- gaseous WMe3⁻, triplet, anion of: trimethyltungsten: B2GP-PLYP-D3(BJ)//ωB97X-D3(BJ) (remark: the singlet is spin-contaminated, so the true gap is probably about twice this) relative electronic energy of the singlet (triplet = 0) 0.35 eV
- ZrO$_2$ in the antipolar Pbca structure, dual-substituted on the cation sublattice with 12.5% Y and 12.5% Nb, 0 GPa, Zr$_{24}$Y$_4$Nb$_4$O$_{64}$ quasirandom supercell, single configuration: r2SCAN+rVV10 (remark: not checked against measurements) pseudocubic lattice parameter, shortest axis 5.044 Å, intermediate pseudo-cubic cell parameter 5.101 Å, pseudocubic long-axis length 5.264 Å
- aqueous conversion of [Ca(HPO4)(H2O)7] (dodecahedral, singlet, ligand bound by 1 phosphoryl O, protonated at phosphoryl O) to [Ca(HPO4)(H2O)5] (octahedral, singlet, ligand bound by 1 phosphoryl O, protonated at phosphoryl O), balanced by liquid water; ligand, in any protonation state: phosphate: LC-ωPBE-D3(BJ)/SMD//B3LYP-D4 with no outer waters (remark: not checked against measurements) ΔG°(25 °C) -13.5 kJ mol⁻¹
- wurtzite AlN with Zn on 25% of the cation sites and W on 8.33% of the cation sites, stress-free, one quasi-random Al32Zn12W4N48 cell: r2SCAN+rVV10 effective coordination number (ECN) of N 3.7, mean bond length of nitrogen atoms 1.909 Å